Simulation summary

crystal, space group, method, formation energy [eV per atom]
orthorhombic intermetallic TiRu2PtAl2, "Cmmm, orthorhombic", DFT-PBEsol, -0.87